B2GP-PLYP-D3(BJ)//ωB97X-D3(BJ) predicts that gaseous SiH2Cl (name: chlorosilyl radical) has an adiabatic ionisation energy of 7.82 eV and an EA_adiab of 1.74 eV.
harmonic transition-state theory on optB88-vdW//rev-vdW-DF2 predicts that the reaction Rh(C2H4)2(Cp)* + H* → Rh(C2H4)2* + CpH* on Rh(111) precovered with 5.1 H per nm² (1.57 nm² cell) (remark: the same calculation in rev-vdW-DF2 missed its lab check on clean surfaces' barriers; the barrier may be too low, as DFT didn't follow the whole path; DFT didn't follow the whole path; may be too fast, as any rise to the separated fragments isn't counted) has a log10 of the forward reaction rate per site in s⁻¹ at unit coverages and 200 °C of 2.9, a log10 of the forward reaction rate per site in s⁻¹ at unit coverages and 300 °C of 4.7 and a log10 of the forward reaction rate per site in s⁻¹ at unit coverages and 400 °C of 6.0.